Simulation summary

r²SCAN+rVV10 run on iridium ditelluride (IrTe2) (space group P-1) finished: d_interlayer (bulk) = 5.48 angstrom, minimum interlayer atom–atom distance = 3.43 angstrom
r²SCAN with HSE06 band edges run on CdZnS2 (space group P-4m2), Zn on Cd's site, in the growth that favours it most finished: E_form (EF at midgap) = 0.00 eV
r2SCAN run on TiPtSi (space group Pnma), (001) slab, Pt-terminated, with Si beneath finished: specific surface energy = 2.42 J/m2
r²SCAN+U run on CuMoF6 (space group P-1), (011) slab, terminated by half a plane of Cu, with F beneath finished: site-projected magnetic moment of the outermost Cu atoms = 0.70 Bohr magnetons, site-projected magnetic moment of the outermost Mo atoms = 0.95 Bohr magnetons